Simulation summary

According to LDA, AlNa4O6V (F222) (remark: doubtful) has a hole mass (harmonic mean over directions) of 3.567 m_e.
At the GLLB-SC level, beta-quartz O2Si (+1.5% axial strain in the [1-100] direction) (remark: doubtful) shows a hole mass (harmonic mean over directions) of 3.036 m_e.